{"compound": "fluorinated α-Al2O3(0001), θ(F) = 15.3 nm⁻²", "system": "top Al atom (originally bonded to 3 O and 3 F) carrying 3 acnac (the surface has 3 F fewer; acnac = 4-iminopent-2-en-2-olate), surface area of 1.37 nm² per cell", "method": "r2SCAN+rVV10", "remark": "a state may be metastable", "Bader atomic charge of Al [e]": 2.59, "total ligand charge from Bader analysis [e]": -2.47, "outward displacement Δz of the aluminum atom [Å]": 4.66, "number of surface bonds retained by the Al atom": 0}